RaPr2PdO5 in P4/mbm / DFT (r2SCAN) / nearest neighbours (Pd–O): 2.01 Å / nearest neighbours (Pr–O): 2.36 Å / nearest neighbours (Ra–O): 2.99 Å
Pt3Rh2V in Fddd / DFT (r2SCAN) / states at Fermi level with spin-orbit coupling: 1.03 per eV per atom / cohesive energy with spin-orbit coupling: 5.43 eV/atom
SrAl3 in P63/mmc / DFT (r2SCAN) / mean Bader charge (Sr): 1.23 e / mean Bader charge (Al): -0.41 e
Co2ScGe4 in Pnma / DFT (r2SCAN) / field gradient Vzz (Sc): 1.82 ×10²¹ V/m² / field gradient's asymmetry (Sc): 0.37 / quadrupole coupling size (Sc): 9.70 MHz / highest NQR line (Sc): 2.05 MHz
Cs2U2O5F2 in C2/m / r²SCAN+U / electrons per atom (filled shells, O 2p): 4.6 / band centre from the valence band top (filled shells, O 2p): -2.73 eV / electrons per atom (filled shells, F 2p): 5.5 / band centre from the valence band top (filled shells, F 2p): -4.66 eV
terbium(III) telluride (Tb2Te3) in Fddd / r²SCAN+rVV10 (remark: 4f levels left out) / calculated least direct gap slope with log volume: 4.93 eV / hydrostatic bulk modulus: 35.6 GPa
Zn12Cu6Fe in R-3 / DFT (r2SCAN) / formation energy: -0.06 eV/atom
GeAsP in C2 / r²SCAN+rVV10 / electron mass within layers: 0.38 m_e / electron density of states mass: 1.2 m_e / effective density of conduction states at 300 K: 3.1e+19 per cm³ / distance to the next conduction band: 1.02 eV / hole mass: 0.92 m_e / hole mass within layers: 0.88 m_e